First-principles data

RPBE gives interstitial S at the asymmetric 70° grain boundary (10 -6 -4 1)/(8 -6 -2 -9) in hcp Ru (site ranked 40 of 76 from the most stable by a learned potential, 0.99 solute atoms per nm²) (remark: not checked against measurements) a solute energy relative to that at its most favourable site in bulk Ru (negative values indicate a segregation tendency) of -0.92 eV.
r2SCAN gives an ordered alloy with Cd on 1 of 8 Al sites in AlN (space group P63mc) (wurtzite structure, neutral Al7CdN8 cell of symmetry P3m1, in shear on (10-10) along [-12-10], other stresses relaxed) a cell magnetic moment M_tot (16 atoms, 0% shear strain) of 1 Bohr magnetons, a cell magnetic moment M_tot (16 atoms, 1.4% shear strain) of 1 Bohr magnetons, a cell magnetic moment M_tot (16 atoms, 3.5% shear strain) of 1 Bohr magnetons, a cell magnetic moment M_tot (16 atoms, 7% shear strain) of 1 Bohr magnetons, a cell magnetic moment M_tot (16 atoms, 10.5% shear strain) of 1 Bohr magnetons and a cell magnetic moment M_tot (16 atoms, 14% shear strain) of 1 Bohr magnetons.
transition-state theory on HSE06-D3(BJ)//r2SCAN+rVV10 gives the reaction GeH4(g) + H* → GeH3* + H2(g) (exchange with a surface group; the molecule's Ge atom gives one of its own H atoms to the leaving group, and takes the surface's) at a surface Si atom on H/Si(001)-(2×1) with one subsurface Ge atom under the active site (2.36 nm² simulation cell) (remark: not checked against measurements; a lower path may exist) a base-10 logarithm of the per-site rate (s⁻¹, per free site) of barrier crossing from the gas at 1 Torr and 400 °C of -9.2, a base-10 logarithm of the per-site rate (s⁻¹, per free site) of barrier crossing from the gas at 1 Torr and 600 °C of -5.9, a base-10 logarithm of the per-site rate (s⁻¹, per free site) of barrier crossing from the gas at 1 Torr and 800 °C of -3.8, a base-10 logarithm of the per-site rate (s⁻¹, per free site) of barrier crossing from the gas at 1 Torr and 1000 °C of -2.3, a log10(k/s⁻¹) from the adsorbed state at 400 °C of -2.1 and a log10(k/s⁻¹) from the adsorbed state at 600 °C of 1.5.
RPBE on r2SCAN geometries predicts that niobium-site silicon in Nb2N (niobium subnitride) (space group P-31m) (chemical potentials bounded by the elemental phases or spontaneous vacancy formation, competing compounds not considered) (remark: not checked against measurements) has a solution energy of Si under Nb-rich conditions, relative to bulk Si of 2.53 eV and a solution energy of Si under N-rich conditions, relative to bulk Si of 1.31 eV.
PBEsol on r2SCAN+rVV10 geometries predicts that perovskite SrZrO3 ((110) film at +2% biaxial strain, space group Pnma, pseudocubic axes a ≤ b) (remark: not checked against measurements) has an average a-axis dynamical effective charge of oxygen of -2.83 e, an average O Born charge Z* parallel to b of -2.83 e and an average c-axis Born charge of oxygen of -2.78 e.
RPBE + Boltzmann transport gives hexagonal magnesium diboride (remark: the same calculation in r2SCAN missed its lab check) an electrical resistivity due to phonon scattering at 295 K, current along a of 6.69 uOhm cm, a phonon-limited electrical resistivity along c at 295 K of 6.29 uOhm cm and a direction-averaged phonon-limited resistivity at 295 K of 6.55 uOhm cm.
PBE0-D3(BJ) on r2SCAN+rVV10 geometries predicts that the reaction Zr-O + H2O → Zr-OH + H-O of one molecule with one Zr-O bond in vitreous ZrO2 (single reaction site picked for a low TS: breaking bond 1.99 Å, first shell of attacked Zr 6 O, first shell of leaving O 2 Zr, angle at leaving atom 119°) (remark: barely checked against measurements; a learned potential made the glass; other bonds change too; probably about 0.2 eV too low, to judge by coupled cluster on molecules; the search is unsure in glasses with a metal; the attacked bond doesn't fully break) has an energy of the activated complex relative to the free gas and the bare glass of -0.24 eV and an activation barrier ΔE‡ referenced to the molecule's most stable precursor state at the bond of 0.13 eV.
r2SCAN+rVV10 gives the ligand transfer F* + SOCl2 → Cl* + SOFCl, which hands Cl to a top Si atom (originally bonded to 3 O and 1 F) on α-cristobalite SiO2(101) with 4.9 × 10¹⁴ F atoms per cm² (in-plane supercell area: 1.63 nm2) a chlorine-silicon distance in the transition-state geometry, for the bond that forms of 2.14 Å, a sulfur-fluorine distance in the transition-state geometry, for the bond that forms of 2.18 Å, a r(S-Cl) at the TS, bond broken of 2.95 Å, a r(F-Si) at the TS, bond broken of 1.85 Å and an ω_imag at the TS, lower bound on its absolute value of 238 cm⁻¹.
r2SCAN+rVV10 predicts that polar orthorhombic (Pca21) ZrO2 with Si on 6.25% of the cation sites, with the dopants filling adjacent cation planes in turn, normal to the polar phase's c axis (stress-free, Zr30Si2O64 cell, uniform polarization reversal with oxygen crossing the cation planes, through Pbcm) (remark: this method missed its lab check; real films switch at far lower fields) has an intrinsic coercive field from max. dE/dP along the path, forward switching of 15.9 MV/cm and an intrinsic coercive field from the maximum slope of the switching path, backward of 15.9 MV/cm.
optB88-vdW//rev-vdW-DF2 gives loss of one H atom from adsorbed Ru(C2H5)F4 to the surface, forming Ru(C2H4)F4* and H*, on Al-terminated RuAl(100) (remark: this method puts whole depositions too far uphill) a reaction energy for separately adsorbed reactants and products of -0.05 eV.
r2SCAN+rVV10 gives wurtzite AlN alloyed with B and Y at 4.17% and 4.17% of the cation sites, respectively (single-domain, fully relaxed Al44B2Y2N48 supercell, one special quasi-random structure) (remark: not checked against measurements) an elastic stiffness constant C11 of 382 GPa, an elastic stiffness constant C12 of 141 GPa, an elastic stiffness constant C13 of 116 GPa, an elastic stiffness constant C33 of 366 GPa and an elastic stiffness constant C44 of 113 GPa.
rev-vdW-DF2 predicts that substitutional defect B_Se in an unsupported InSe sheet one monolayer thick (remark: such values missed their lab check) has an acceptor ionization energy (0/-1) of 0.96 eV, a charge-state transition level (0/-1) under the CBM of 0.50 eV and a (0/-1) transition level referenced to vacuum of -5.19 eV.
PBE0-D3(BJ)//ωB97X-D3(BJ) predicts that the gas-phase ion-pair formation e⁻ + Hacac → CH3C(CH)OH⁻ + CH3CO⁺ + e⁻ (parent molecule: acetylacetone (enol)) (remark: not checked against measurements) has a 0 K thermochemical threshold energy of 10.79 eV.
PBEsol gives Ruddlesden-Popper-type Ca3Sn2O7 (zero-stress Cmc2_1 structure, axes as in the ideal tetragonal RP cell, a ≤ b) an a-axis length of 3.989 Å, a lattice parameter b of 3.989 Å, a cell parameter along the c axis of 19.569 Å and a volume per formula unit of 155.62 Å3.
ωB97M-V//ωB97X-D3(BJ) predicts that an intermediate of the gas-phase reaction MoO2Br2 + Si(NH2)3 → MoO2Br + SiBr(NH2)3 (doublet, with both the old and the new bonds; second reactant: a molecular model of a K centre, which is a threefold Si with an unpaired electron; surface modeled: silicon nitride) (remark: not checked against measurements) has an enthalpy relative to the separated reactants at 298 K of -201.5 kJ mol⁻¹.
CCSD(T)//ωB97X-D3(BJ) gives the dissociative attachment process e + SeF6 → F + SeF5⁻ in the gas phase (remark: not checked against measurements) a 0 K thermochemical threshold energy of -1.21 eV.
r2SCAN predicts that a Ga atom (bonded to 4 O; 3.74 Å from the defect) at interstitial H (charge +1; as a hydroxyl; nearest metals Zn at 2.3 Å, In at 2.6 Å, Ga at 2.7 Å, In at 2.7 Å and In at 2.9 Å) in amorphous In-Ga-Zn oxide (In:Ga:Zn = 4:1:1) (remark: not checked against measurements; a learned potential made the glass; includes a lasting rearrangement of the glass; without the cell's charged background, about 0.2 eV higher per unit of positive charge; with the core hole its sign may differ) has an initial-state Ga 1s binding energy relative to the average for gallium in the defect-free film of -0.26 eV and a ΔEB(Ga 1s, initial state) with respect to the same site in the defect-free cell of 0.04 eV.
r2SCAN-D4//ωB97X-D3(BJ) predicts that the EI fragmentation Mg(OH)2 + e⁻ → [OH]⁺ + Mg(OH) + 2e⁻ (gas phase) (remark: not checked against measurements) has a 0 K thermochemical threshold energy of 17.46 eV.
r2SCAN gives a Ga atom (neighbours O at 1.81, 1.85 and 1.88 Å; nearest metal Ga at 2.99 Å; 1.68 Å from the defect) with the most spin in its sphere at an O vacancy (charge +1; the missing O was bonded to 1 In and 2 Ga; nearest metals Ga at 1.6 Å, Ga at 1.7 Å, In at 2.6 Å, Ga at 3.3 Å and In at 3.7 Å) in non-crystalline In-Ga oxide of metal composition In:Ga = 1:5 (remark: a learned potential made the glass; this form is never the stable one in HSE06) a s-projected atomic spin population (PAW sphere) of 0.096 electrons, a p-orbital spin population in the atom's PAW sphere of 0.111 electrons and a d component of the site-projected spin magnetisation (PAW sphere) of 0.005 electrons.
RPBE//rev-vdW-DF2 predicts that the elementary step CH3CCH2* + O* → CH3CCH* + OH* on Mo(110) (remark: not checked against measurements) has a reaction energy for separately adsorbed reactants and products of -0.10 eV.
r2SCAN-D4//ωB97X-D3(BJ) predicts that the Mo⁻ + I channel of DEA to gaseous MoI (remark: not checked against measurements; includes a large, rough spin-orbit shift) has a 0 K thermochemical threshold energy of 2.22 eV.
HSE06 on r2SCAN geometries gives an O atom (bonded to 2 Ga and 2 Zn at 1.90 to 2.20 Å) in amorphous In-Ga-Zn oxide (In:Ga:Zn = 1:3:6) (defect-free, quenched sample 2) (remark: such values missed their lab check; a learned potential made the glass) a C_Q(¹⁷O) of 3.33 MHz.
HSE06 predicts that a defect pair of hydrogen in an interstitial position and hydrogen in an interstitial position in α-aluminum(III) oxide (space group R-3c) (charge -1, spin 1/2, about C1 symmetry, nucleus: O with 4 Al at 1.86 to 1.99 Å and 1 H at 2.02 Å, 2.02 Å from the atom with the most spin) (remark: this charge is never the stable one) has a p-orbital spin population in the atom's PAW sphere of 0.042 electrons.
transition-state theory with Eckart tunneling on ωB97M-V//ωB97X-D3(BJ) (ωB97X-V for some structures) gives the gas-phase protolysis Ru(C2H5)Cp(CO)2 + HCOOH → Ru(C2H5)(HCOO)(CO)2 + CpH (remark: this method missed its lab check on rates) a log10 of the high-pressure-limit rate constant (cm³ molecule⁻¹ s⁻¹) at 100 °C of -34.6, a log10 of the high-pressure-limit rate constant (cm³ molecule⁻¹ s⁻¹) at 200 °C of -30.5, a log10 of the high-pressure-limit rate constant (cm³ molecule⁻¹ s⁻¹) at 300 °C of -27.8 and a log10 of the high-pressure-limit rate constant (cm³ molecule⁻¹ s⁻¹) at 400 °C of -25.9.